DFT results

Calculations on a surface Al atom (bonded to 6 Ru and 3 Al, and to Mo of the adsorbate; 0.2 Å below the adsorbate-free surface's top heavy atom) beside intact adsorbed MoOCl4 on clean (110)-oriented RuAl surface (adsorbed at a surface density of 1.00 × 10¹⁴ per cm²) with r2SCAN+rVV10 (remark: at best metastable, as a reacted form is lower) yield a shortest Al-Ru bond distance of 2.44 Å, a maximum Al–Ru bond length of 2.63 Å, a d_min(Al–Al) of 2.85 Å, a largest bond length d(Al–Al) of 2.90 Å and a surface–adsorbate Al–Mo bond length of 2.63 Å.